Calculated properties

At the r2SCAN, for the best-conducting or the mean polarisation level, Ir1 La3 Sn1 (Pnma, orthorhombic) (remark: above a zero of ε1 at 0.90 eV that is too damped to count) shows a lowest plasmon resonance energy (max-conductivity or avg. polarization) of 11.63 eV. At the r2SCAN, for the best-conducting or the mean polarisation level, 1T-PdSe$_{2}$ shows a lowest plasmon resonance energy (max-conductivity or avg. polarization) of 5.55 eV. According to r2SCAN+rVV10, for the best-conducting or the mean polarisation, 4Ha-TaSe$_{2}$ has a lowest plasmon resonance energy (max-conductivity or avg. polarization) of 0.69 eV. According to r2SCAN, for the best-conducting or the mean polarisation, Ge5 Y3 (Fdd2, orthorhombic) (remark: above a zero of ε1 at 1.08 eV that is too damped to count) has a lowest plasmon resonance energy (max-conductivity or avg. polarization) of 15.69 eV. At the r2SCAN, for the best-conducting or the mean polarisation level, S1 Ta6 (P$\bar{1}$, triclinic) (remark: above a zero of ε1 at 0.12 eV that is too damped to count) shows a lowest plasmon resonance energy (max-conductivity or avg. polarization) of 21.94 eV. According to r2SCAN, for the best-conducting or the mean polarisation, Ca1 Cu2 Ga3 (P6/mmm, hexagonal) (remark: above a zero of ε1 at 1.06 eV that is too damped to count) has a lowest plasmon resonance energy (max-conductivity or avg. polarization) of 13.89 eV. At the r2SCAN, for the best-conducting or the mean polarisation level, Al18 Co5 Ni3 (Cm, monoclinic) (remark: above a zero of ε1 at 0.93 eV that is too damped to count) shows a lowest plasmon resonance energy (max-conductivity or avg. polarization) of 17.87 eV. According to r2SCAN+rVV10, for the best-conducting or the mean polarisation, In1 Te4 Y5 (I4/m, tetragonal) (remark: above a zero of ε1 at 1.04 eV that is too damped to count) has a lowest plasmon resonance energy (max-conductivity or avg. polarization) of 15.50 eV. According to r2SCAN, for the best-conducting or the mean polarisation, Fe1 Mo1 Ta4 (P$\bar{3}$m1, trigonal) has a lowest plasmon resonance energy (max-conductivity or avg. polarization) of 22.32 eV. According to r2SCAN, for the best-conducting or the mean polarisation, C2 Ge1 Nb4 (Cmcm, orthorhombic) (remark: above a zero of ε1 at 0.41 eV that is too damped to count) has a lowest plasmon resonance energy (max-conductivity or avg. polarization) of 21.39 eV. At the r2SCAN, for the best-conducting or the mean polarisation level, TaFeAs (Pnma) shows a lowest plasmon resonance energy (max-conductivity or avg. polarization) of 22.52 eV. At the r2SCAN, for the best-conducting or the mean polarisation level, Nd2 Pr3 Te6 (C2/m, monoclinic) shows a lowest plasmon resonance energy (max-conductivity or avg. polarization) of 1.54 eV. According to r2SCAN, for the best-conducting or the mean polarisation, ThMn2Ge2 (I4/mmm) (remark: above a zero of ε1 at 0.39 eV that is too damped to count) has a lowest plasmon resonance energy (max-conductivity or avg. polarization) of 15.69 eV. At the r2SCAN, for the best-conducting or the mean polarisation level, Ni3Pt2B2 (C2/m) (remark: above a zero of ε1 at 3.31 eV that is too damped to count) shows a lowest plasmon resonance energy (max-conductivity or avg. polarization) of 22.33 eV. According to r2SCAN, for the best-conducting or the mean polarisation, N4 Sc3 Ti2 (P$\bar{3}$m1, trigonal) (wavelength: 500, thickness: 10) (remark: above a zero of ε1 at 0.54 eV that is too damped to count) has a lowest plasmon resonance energy (max-conductivity or avg. polarization) of 2.46 eV. According to r2SCAN, for the best-conducting or the mean polarisation, Ag2 Cd1 In1 (Pmm2, orthorhombic) has a lowest plasmon resonance energy (max-conductivity or avg. polarization) of 8.85 eV.